Calculated properties

NbSbP2O10 in P4mm; DFT-HSE06 (remark: doubtful: it includes the strain energy of another functional's geometry); enthalpy of mixing ΔH_mix from the P4/nmm end members NbPO5 and SbPO5 6.874 meV/atom